Simulation summary

C11b Hf2Cu(0 0 1) surface, slab thickness = 16.5 Å by r²SCAN → average DOS within approximately ±0.2 eV of the Fermi level 1.255 states/eV per atom
B2 ScAg(1 1 0) surface, slab thickness = 7.2 Å by r2SCAN+rVV10 → work function 3.7 eV
W5Mo [Cmmm], (010) surface, 9.0 Å film by rSCAN (remark: doubtful: it includes the strain energy of another functional's geometry) → surface energy per unit area 3.4 J/m^2
Li4H3O3Br [P21/m] by r2SCAN+D3(BJ) → hole conductivity effective mass (directional harmonic mean) 2.905 m₀
ZrSiC2 [R3m] by PET-OMAD-S (machine-learned potential) (remark: doubtful: the cell is unstable against strain in DFT) → Voigt–Reuss–Hill shear modulus 54.58 GPa, Young's modulus E in the Hill approximation 147.0 GPa, elastic modulus C11 271.7 GPa, elastic modulus C12 86.58 GPa, elastic modulus C13 102.2 GPa, elastic modulus C33 322.1 GPa
ThCo2As2(1 0 0) surface [P4/nmm], slab thickness = 4.1 Å by GGA-PBEsol → surface energy per unit area 1.3 J/m^2
marcasite FeTe2 [Pnnm], (001) surface, 7.7 Å film by SevenNet-0 (machine-learned potential) → surface energy per unit area 0.9 J/m^2
Ge2SSe [P21/m], two-dimensional crystal, 2-layer slab by vdW-DF-cx → electron affinity 3.7 eV